DFT results

At the r2SCAN+rVV10 level, a single Cu adatom on Au(111) under 1.5% of biaxial tension shows a nearest Au neighbor distance at the minimum-energy binding site of 2.48 Å, a Δz from the clean surface's topmost atom, at the most stable binding site of 1.70 Å, a net atomic charge from Bader analysis at the most stable site of 0.30 e, an adatom local spin magnetic moment, magnitude, by Hirshfeld analysis at the energetically most favorable site of 0.00 μ_B and a hcp-site energy referenced to the fcc site of 0.036 eV.